LAK on r2SCAN geometries gives an O atom (bonded to 1 In and 3 Ga at 1.85 to 2.19 Å) in amorphous InGaZnO$_{4}$ generated with a cooling rate of 3 K/ps (defect-free, quenched sample 7) (remark: such values missed their lab check; a learned potential made the glass) a nuclear quadrupole coupling constant C_Q of ¹⁷O of -2.66 MHz.